First-principles data

1. W7Mo5 (Cmmm), neutral W-on-Mo antisite (site 3 of 3), 24-atom cell, W-rich: r²SCAN+SOC defect formation energy 0.02 eV